[PBEsol] Ga5AlPNAs4 in No. 8: enthalpy of mixing ΔH_mix from the Cm end members Ga5AlN2As4 and Ga5AlP2As4 = 21.31 meV/atom